DFT results

At the HSE06 ΔSCF on r²SCAN geometries level, an O atom (of a hydroxyl; neighbours Ga at 1.88 Å (which has 4 O), Ga at 2.06 Å (6 O), In at 2.57 Å (6 O); H at 1.015 Å; 1.01 Å from the defect) at interstitial H (charge -1; as a hydroxyl; nearest metals Ga at 2.4 Å, Ga at 2.5 Å, Ga at 2.7 Å, In at 2.8 Å and Ga at 2.9 Å) in amorphous InGaZnO4 (remark: a learned potential made the glass; it may ionize in a larger cell; metals trap two of the electrons, and in HSE06 such forms are almost never as stable as charge +1; without the cell's charged background, about 0.2 eV higher per unit of positive charge) shows an O 1s chemical shift in binding energy, referenced to the average of all O sites in the defect-free film of 1.31 eV.